[B3LYP-D4/C-PCM] the first intermediate in the aqueous cleavage of the Si-N bond of SiF2-NH in the ring SiF2NH(SiH2NH)2 (a cluster model of silicon nitride) by OH⁻, 3 further explicit waters, etchant at 1 mol/L, associative path; at this point: adduct: silicon–nitrogen separation along the bond to the leaving group = 1.742 angstrom, new-bond length d(Si–O) = 1.687 angstrom, new bond–leaving group bond angle = 123 degrees